According to HSE, the (100) surface of stannite Cu2HgSiTe4 (I-42m) (12.2 Å film) has a CBM depth below vacuum of 4.63 eV.

At the r2SCAN+SOC level, a neutral vacant Cu site (5-fold site) in LaCu3Ga4 (P4/mmm) (32-site supercell, all Δμ = 0 relative to the elemental phases) (remark: doubtful: it includes the strain energy of another functional's geometry) shows an E_form of 0.86 eV.